| crystal | system | theory | remark | result |
|---|---|---|---|---|
| amorphous In-Ga oxide (In:Ga = 3:1) | O atom (neighbours In at 2.14 Å (which has 5 O), In at 2.21 Å (5 O), In at 2.27 Å (5 O), In at 2.31 Å (6 O)), defect-free, quenched sample 6, 1 eV broadening, energy scale calibrated to ZnO's measured peak | LAK with a full core hole on r2SCAN geometries | not checked against measurements; a learned potential made the glass | peak cross-section of the O K-edge absorption (1st of 2 peaks) 1.16 Mb; peak cross-section of the O K-edge absorption (2nd of 2 peaks) 0.70 Mb |
| amorphous oxide of In and Ga in the atomic ratio 1:5 | O atom (neighbours Ga at 1.91 Å (which has 5 O), In at 2.12 Å (6 O), In at 2.13 Å (5 O); 2.78 Å from the defect) at an O vacancy (charge 0; the missing O was bonded to 1 In and 2 Ga; nearest metals In at 1.5 Å, Ga at 1.8 Å, Ga at 2.5 Å, Ga at 3.4 Å and Ga at 3.7 Å), 1 eV broadening, energies calibrated against the measured ZnO peak | r2SCAN with half a core hole | not checked against measurements; a learned potential made the glass | peak cross-section of the O K-edge absorption (1st of 4 peaks) 1.18 Mb; peak cross-section of the O K-edge absorption (2nd of 4 peaks) 0.91 Mb; peak cross-section of the O K-edge absorption (3rd of 4 peaks) 0.77 Mb; peak cross-section of the O K-edge absorption (4th of 4 peaks) 0.70 Mb |
| a-InGaZnO (In:Ga:Zn = 2:1:2) | O atom (neighbours Zn at 1.90 Å (which has 4 O), In at 2.04 Å (6 O), In at 2.08 Å (5 O)), no defects, quench #5, broadening = 1 eV, energy calibrated to expt. ZnO peak | LAK with a full core hole on r2SCAN geometries | not checked against measurements; a learned potential made the glass | peak cross-section of the O K-edge absorption (1st of 3 peaks) 0.95 Mb; peak cross-section of the O K-edge absorption (2nd of 3 peaks) 0.81 Mb; peak cross-section of the O K-edge absorption (3rd of 3 peaks) 0.61 Mb |
| amorphous InGaZnO₄ with a low mass density of 5.24 g cm⁻³ | O atom (neighbours Zn at 1.98 Å (which has 4 O), In at 2.15 Å (4 O), In at 2.20 Å (5 O), In at 2.42 Å (6 O)), sample from quench run 5, no defects, structurally rearranged to lower energy, line broadening of 1 eV, absolute energy scale set by the measured peak of ZnO | LAK with a full core hole on r2SCAN geometries | not checked against measurements; a learned potential made the glass | peak cross-section of the O K-edge absorption (1st of 3 peaks) 0.88 Mb; peak cross-section of the O K-edge absorption (2nd of 3 peaks) 1.01 Mb; peak cross-section of the O K-edge absorption (3rd of 3 peaks) 0.43 Mb |
| amorphous oxide of In and Zn in the atomic ratio 1:3 | O atom (neighbours Zn at 1.86 Å (which has 3 O), Zn at 1.95 Å (4 O), Zn at 2.02 Å (4 O), Zn at 2.12 Å (5 O); 2.69 Å from the defect) at an O vacancy (charge +2; the missing O was bonded to 1 In and 3 Zn; nearest metals Zn at 2.2 Å, Zn at 2.4 Å, Zn at 2.4 Å, In at 2.6 Å and Zn at 3.1 Å), 1 eV broadening, energies calibrated against the measured ZnO peak | r2SCAN with a full core hole | not checked against measurements; a learned potential made the glass | peak cross-section of the O K-edge absorption (1st of 5 peaks) 0.97 Mb; peak cross-section of the O K-edge absorption (2nd of 5 peaks) 0.63 Mb; peak cross-section of the O K-edge absorption (3rd of 5 peaks) 0.54 Mb; peak cross-section of the O K-edge absorption (4th of 5 peaks) 0.63 Mb; peak cross-section of the O K-edge absorption (5th of 5 peaks) 0.60 Mb |
| a-InGaZnO (In:Ga:Zn = 1:1:2) | O atom (neighbours Zn at 1.88 Å (which has 4 O), Zn at 2.04 Å (4 O), In at 2.12 Å (6 O), Zn at 2.14 Å (5 O)), no defects, quench #6, broadening = 1 eV, energy calibrated to expt. ZnO peak | r2SCAN with a full core hole | not checked against measurements; a learned potential made the glass | peak cross-section of the O K-edge absorption (1st of 3 peaks) 1.02 Mb; peak cross-section of the O K-edge absorption (2nd of 3 peaks) 0.82 Mb; peak cross-section of the O K-edge absorption (3rd of 3 peaks) 0.35 Mb |
| amorphous oxide of In and Zn in the atomic ratio 2:1 | O atom (neighbours Zn at 1.98 Å (which has 4 O), In at 2.16 Å (6 O), In at 2.19 Å (6 O), In at 2.30 Å (6 O)), no defects, quench #6, broadening = 1 eV, energy calibrated to expt. ZnO peak | r2SCAN with half a core hole | not checked against measurements; a learned potential made the glass | peak cross-section of the O K-edge absorption (1st of 3 peaks) 1.23 Mb; peak cross-section of the O K-edge absorption (2nd of 3 peaks) 0.81 Mb; peak cross-section of the O K-edge absorption (3rd of 3 peaks) 0.96 Mb |
| a-InGaZnO (In:Ga:Zn = 2:3:1) | O atom (of a hydroxyl; neighbours In at 2.20 Å (which has 6 O), In at 2.24 Å (5 O), In at 2.26 Å (5 O); H at 0.980 Å; 0.98 Å from the defect) at interstitial H (charge +1; as a hydroxyl; nearest metals Zn at 2.5 Å, Ga at 2.6 Å, In at 2.6 Å, In at 2.7 Å and In at 2.7 Å), 1 eV broadening, energies calibrated against the measured ZnO peak | r2SCAN with a full core hole | not checked against measurements; a learned potential made the glass | peak cross-section of the O K-edge absorption (1st of 2 peaks) 1.04 Mb; peak cross-section of the O K-edge absorption (2nd of 2 peaks) 1.38 Mb |